First-principles data

Ag3 Pb1 S4 (I-42m), neutral silver vacancy defect (Vac_Ag) by r2SCAN+rVV10 -> change of the net moment by a vacancy 0.00 μB
Ca4 Ir6 O19 (I23), neutral oxygen vacancy defect (Vac_O) by DFT-r2SCAN -> change of the net moment by a vacancy 0.59 μB
Ruddlesden-Popper Ba2RuO4, neutral oxygen vacancy defect (Vac_O) by DFT-r2SCAN -> change of the net moment by a vacancy 1.44 μB
Bi8Se7 (P-3m1), neutral Se vacancy by r2SCAN+rVV10 -> change of the net moment by a vacancy 0.00 μB